Computed values

Crystal	Case	Theory	Remark	Nuclear quadrupole coupling constant C_Q of ¹⁷O [MHz]
InGaZnO4 (amorphous, low density, 5.24 g/cm³)	O atom (bonded to 2 In and 2 Zn at 1.98 to 2.36 Å), pristine, quenched model 3	HSE06 on r2SCAN geometries	such values missed their lab check; a learned potential made the glass; the sign means little, as η is near 1	2.56